First-principles data

Within PBE, the (101) surface plane of Ni₂Pd (I4/mmm) (12.9 Å thick layer) is found to have an electron work function of 4.7 eV.

Within PBE, a neutral Ni vacancy (V_Ni) in Ni (nickel) (Fm3̄m) (27-site supercell, all Δμ = 0 relative to the elemental phases) is found to have an E_form of 1.5 eV. Measurements on Ni (Fm-3m) find a vacancy formation energy of 1.72 eV (monovacancy, trapping model analysis, positron annihilation).